DFT results

| crystal | space group | system | functional | remark | result |
|---|---|---|---|---|---|
| Si2CGe (010) surface | #12 | 7.0 Å film | DFT-PBEsol | - | calculated energy gap 0.00 eV |
| Cs2Rb2Ag3AuS2Se2 | #1 | - | DFT-PBEsol | doubtful: it relaxed to a cell whose proportions differ from the given one's by over 8% | heat of formation -0.67 eV/atom |
| CaY4Pt5 | - | (101)-oriented slab, about 10 Å thick ({510} on the underlying cubic axes) | DFT-HSE06 | - | electron work function 3.60 eV |
| SrAgAl2Si (010) surface | #44 | 6.6 Å film | DFT-PBEsol | - | mean density of states in a window of roughly ±0.2 eV centred on EF 0.421 states/eV per atom |
| MnCoPt2Ni2 | #10 | - | DFT-HSE06 | - | mean density of states in a window of roughly ±0.2 eV centred on EF 0.243 states/eV per atom; spin polarisation in the vicinity of the Fermi level -22.22 %; maximum spin magnetic moment on a single atom 4.034 Bohr magnetons |
| FeIrPt6 | #12 | Fe-site Al, 1 in 4 | DFT-HSE06 | - | mean density of states in a window of roughly ±0.4 eV centred on EF 0.469 states/eV per atom; spin polarisation in the vicinity of the Fermi level 0.86 %; cell spin magnetic moment 15.96 Bohr magnetons; maximum spin magnetic moment on a single atom 3.828 Bohr magnetons |
| IrO2 | #205 | - | DFT-PBEsol | - | mean density of states in a window of roughly ±0.4 eV centred on EF 0.612 states/eV per atom |
| MnFe3CoNi (110) surface | #99 | 5.2 Å film | MACE-MPA-0 (machine-learned potential) | - | surface formation energy 2.43 J m-2 |